Calculated properties

We ran r2SCAN on LiScGe2O6 [P21/c] and found that its modulus of rigidity is 52 GPa and its elastic modulus is 131 GPa.
When Cd2SiTe4 [I-42m] is calculated with vdW-DF3-opt2, the magnetic moment is 0.00 Bohr magnetons per atom.
We ran ensemble Monte Carlo (on r2SCAN's valleys corrected by HSE06) on alpha-Ga$_4$GeO$_8$ [C2/m] and found that its average electron transit velocity for the first 50 nm traveled in a 300 kV/cm field is 1.97 10⁷ cm/s and its electron drift velocity under an applied field of 300 kV/cm is 2.07 10⁷ cm/s.
When LuPtAl [P-62m] is calculated with r2SCAN, the volume per atom is 18.8 Å³/atom.
When corundum-type Mg4Ta2O9 [P-3c1] is calculated with Boltzmann equation in r2SCAN, the ratio of coherence conductivity κ$_c$ to total lattice thermal conductivity κ$_L$ at 300 K (BTE with the r2SCAN functional) is 6.70 %, the κ$_L$,max/κ$_L$,min at 300 K (r2SCAN, BTE) is 1.13, the κ$_{lat}$ along the lowest-conductivity axis (T = 300 K, BTE, r²SCAN) is 7.50 W/(m K), the average phonon broadening relative to mode frequency at 300 K from the BTE with the r2SCAN functional is 1.62 % and the orientationally averaged κ$_{lat}$ at 300 K from r2SCAN is 7.83 W/(m K).
We ran r2SCAN, from the Fermi surface on antiperovskite Y$_3$InC and found that its average plasma frequency is 0.72 eV.
We ran r2SCAN on LiYCu$_2$P$_2$ [P-3m1] and found that its E$_f$ is -0.91 eV atom⁻¹.
When CuInSeS [Cc] is calculated with r2SCAN, the r2SCAN high-frequency relative permittivity is 10.52.
We ran HSE06 on Mg$_4$HgS$_5$ [Cmc2$_1$] (temperature: 300) and found that its lattice thermal conductivity along the most conductive direction at 300 K from the Boltzmann transport equation with HSE06 is 6.19 W/(m K), its average isotopically pure lattice thermal conductivity at 300 K (BTE, HSE06) is 4.42 W/(m K), its Γ$_{4ph}$/Γ$_{total}$ of heat-carrying modes (300 K, BTE, HSE06) is 14.3 %, its phonon MFP at 50% of cumulative κ$_L$ at 300 K from the HSE06 Boltzmann transport equation is 17.9 nm, its a-axis lattice thermal conductivity at 300 K (BTE, HSE06) is 2.85 W/(m K) and its κ$_L$ along b at 300 K (BTE, HSE06) is 3.89 W/(m K).
We ran Boltzmann equation in PET-OMat, on a structure that the potential relaxed and DFT didn't on copper(II) orthovanadate (Cu$_3$V$_2$O$_8$) [P-1] (temperature: 300) and found that its mean lattice thermal conductivity κ$_L$ at 300 K (BTE, machine learning potential) is 4.94 W/(m K), its Tr(κ$_L$)/3 of the isotope-pure crystal at 300 K from the phonon Boltzmann equation with an ML interatomic potential is 4.96 W/(m K), its average fractional linewidth Γ/ω at T = 300 K from the phonon BTE with an ML potential is 2.40 %, its relative coherence contribution to the lattice thermal conductivity at 300 K (BTE, machine-learned potential) is 7.00 %, its four-phonon scattering fraction for heat-carrying phonons at 300 K (BTE, MLIP) is 9.0 % and its phonon mean free path at which the normalized cumulative κ$_L$ reaches 0.5 (BTE with an MLFF, T = 300 K) is 23.8 nm.
When SiTeS [P2$_1$/c] (temperature: 600, bands: hse06, doping: 19) is calculated with r2SCAN's bands fitted to HSE06's (with spin-orbit coupling), the E$_g$ used (HSE06+SOC, < 0 for band overlap) is 2.88 eV.
When CoSn(PO$_4$)$_2$ [C2/m] is calculated with r2SCAN+U, the magnetic moment is 0.00 Bohr magnetons per atom.
We ran HSE06 on Ba$_2$Ta$_2$O$_7$ [Cmcm] and found that its calculated minimum vertical gap between the valence and conduction bands is 4.39 eV.
When Y4SeS5 [C2/m] is calculated with TASK, the calculated TASK lowest direct band gap minus fundamental band gap is 0.00 eV.
When Mg$_2$Sc$_3$CrS$_8$ [R-3m] (temperature: 300) is calculated with PBEsol, the τ$_{4ph}$⁻¹/τ$_{tot}$⁻¹ of heat-carrying modes (300 K, BTE, PBEsol) is 8.8 % and the thermal-conductivity-weighted median phonon mean free path Λ$_{50}$ at 300 K (Boltzmann transport, PBEsol) is 99.3 nm.
We ran r2SCANh on In2V2O7 [C2/m] and found that its max. atomic moment is 0.79 μ_B and its μ$_{0M}$ is 0.16 T.